Simulation summary

According to Boltzmann equation in PET-MAD, on a structure that the potential relaxed and DFT didn't, PtSe [P4_2/m, #84] (temperature: 300) has a share of the lattice thermal conductivity that is tunnelling between modes at 300 K by the Boltzmann equation in a learned potential of 0.48 %, a share of the heat-carrying phonons' scattering that is by four-phonon collisions at 300 K by the Boltzmann equation in a learned potential of 7.8 %, a free path beyond which half of the heat is carried at 300 K by the Boltzmann equation in a learned potential of 218.3 nm, a lattice thermal conductivity along a at 300 K by the Boltzmann equation in a learned potential of 22.16 W/(m K), a lattice thermal conductivity along b at 300 K by the Boltzmann equation in a learned potential of 22.16 W/(m K) and a lattice thermal conductivity along c at 300 K by the Boltzmann equation in a learned potential of 18.31 W/(m K).